ordered CdS0.8Se0.2 in I4/m, uniaxial strain ε = +2% along [001] / mBJ / median energy of the optical transitions 5.510 eV
InWN3 in Pmc21, +1% biaxial strain in the (001) plane / HSE06+BSE / median energy of the optical transitions 4.490 eV
C2HfSi in R3m, uniaxial strain ε = +1.5% along [0001] / PBEsol / median energy of the optical transitions 3.931 eV / energy relative to the unstrained cell 2.985 meV/atom / uniaxial stress, positive in tension 4.989 GPa
C3LuN6Y in Cm, constrained to the YScC3N6 lattice / r²SCAN / median energy of the optical transitions 7.404 eV
BaCuInS3 in Cmcm / r²SCAN / median energy of the optical transitions 5.351 eV
C3H3BrO2 in Cmc21 / OFR2 / median energy of the optical transitions 8.255 eV
HfO10V2W in P4 / mBJ / median energy of the optical transitions 5.973 eV
Cs3ScF6 (cesium hexafluoroscandate) in Fm-3m / MVS / median energy of the optical transitions 14.47 eV